Simulation summary

With r²SCAN+rVV10, we obtain for triclinic Zn$_{4}$In$_{3}$Ga$_{3}$As$_{6}$Te$_{4}$ (space group P1, No. 1) a compression modulus of 59 GPa. With r²SCAN+rVV10, we obtain for monoclinic ZrNiGa$_{23}$Al$_{8}$Sb$_{32}$ (space group Cm, No. 8) a ρ of 5.27 g/cm3, an energy relative to competing phases of 74 meV per atom, a cohesive energy of 3.25 eV atom⁻¹ and an electronic DOS g(E$_{F}$) of 0.06 per eV per atom. Calculations on orthorhombic Fe$_{3}$Al$_{4}$N$_{5}$ (150) (space group C222, No. 21) with r2SCAN yield a surface formation energy of 2.1 J/m2. Calculations on YbBe2N2 (space group I4/mcm) with HSE06 yield a calculated direct gap E$_{g}$^dir of 1.52 eV and a calculated electronic band gap E$_{g}$ with SOC included of 0.96 eV. With r²SCAN+rVV10, we obtain for tetragonal CdCl$_{2}$ (110) (space group P4$_{2}$/mnm, No. 136) a VBM depth below vacuum (semi-local functional) of 8.32 eV and an electron affinity (semilocal DFT) of 5.13 eV. With r2SCAN, we obtain for monoclinic Be$_{2}$InSi$_{2}$N$_{5}$ (32-1) (space group C2, No. 5) a surface formation energy of 2.3 J/m2. Calculations on tetragonal Fe$_{2}$PdCu (103) (space group P4mm, No. 99) with r2SCAN yield a surface formation energy of 2.0 J/m2. With r²SCAN+U, we obtain for monoclinic Be$_{2}$FeAl$_{3}$O$_{8}$ (space group P2$_{1}$/m, No. 11) a ρ of 3.95 g/cm3 and an energy relative to competing phases of 9 meV per atom. Calculations on MnGeO4 (space group Cmmm) with r²SCAN+U yield an E$_{f}$ of -1.9 eV atom⁻¹. With vdW-DF-cx, we obtain for monoclinic CdHAsTeO$_{6}$ (space group P2$_{1}$, No. 4) a calculated VBM–CBM gap of 3.1 eV. With r2SCAN, we obtain for cubic CeRh$_{3}$B (space group Pm-3m, No. 221) an E$_{f}$ of -0.8 eV atom⁻¹. With HSE06, we obtain for triclinic PbLa$_{7}$Cu$_{16}$O$_{32}$ (space group P1, No. 1) a ρ of 6.77 g/cm3 and an energy relative to competing phases of 31 meV per atom. Calculations on Bi3O2S2I (space group I4mm) with HSE06 yield a calculated VBM–CBM gap of 1.3 eV. With r²SCAN+rVV10, we obtain for Si13Se2 (space group P-4m2) a total magnetic moment per atom of 0.0 Bohr magnetons per atom. With r2SCAN, we obtain for Ni3Si2 (space group Cmcm) an atomic volume of 11 A^3/atom. Calculations on hexagonal Li$_{3}$RuIr$_{6}$ (space group P-6m2, No. 187) with r²SCAN+rVV10 yield an atomic volume of 14 A^3/atom.